Calculated properties

TASK gives a 2D sheet of HfTiSnS₆ (Cm) (layer count 3) a directional harmonic mean hole mass ⟨1/mh*⟩⁻¹ of 0.525 m_0.
rSCAN gives ordered Mg₀.₅Zn₀.₂₅Cd₀.₂₅S₀.₇₅Se₀.₂₅ (Amm2) a directional harmonic mean hole mass ⟨1/mh*⟩⁻¹ of 0.530 m_0 and an excess enthalpy over a mechanical mixture of Amm2 Mg₂Cd₂S₃Se and Amm2 Mg₂Zn₂S₃Se of 23.35 meV atom⁻¹.
r²SCAN+D3(BJ)-ATM gives a sheet of SnPt2O6 (C2/m) (1 layer) a directional harmonic mean hole mass ⟨1/mh*⟩⁻¹ of 1.669 m_0.
mTASK gives a 2D sheet of Hf₂ZrS₃Se₃ (P31m) (1 layer thick) a directional harmonic mean hole mass ⟨1/mh*⟩⁻¹ of 0.254 m_0.
mTASK gives ordered Sr₀.₂Ca₀.₈S (C2/m) a directional harmonic mean hole mass ⟨1/mh*⟩⁻¹ of 0.624 m_0.
MS1 gives BaPbZr₂O₆ (Fm3̄m) (remark: doubtful) a directional harmonic mean hole mass ⟨1/mh*⟩⁻¹ of 1.596 m_0.
DFT (r2SCAN) gives CsH₂I (Pmmn) (remark: doubtful) a directional harmonic mean hole mass ⟨1/mh*⟩⁻¹ of 2.380 m_0.
DFT (r2SCAN) gives RbSeS₂ (P1) (remark: doubtful: it relaxed to a cell whose proportions differ from the given one's by over 8%) a directional harmonic mean hole mass ⟨1/mh*⟩⁻¹ of 0.910 m_0, an arithmetic mean of the Voigt and Reuss shear moduli of 4.44 GPa, an isotropic Young's modulus in the Voigt–Reuss–Hill (VRH) scheme of 11.19 GPa, a Poisson's ratio from the Hill-averaged bulk and shear moduli of 0.261, a longitudinal wave velocity of the polycrystalline aggregate of 2.143 km s⁻¹ and a transverse elastic wave velocity in the polycrystal of 1.220 km s⁻¹.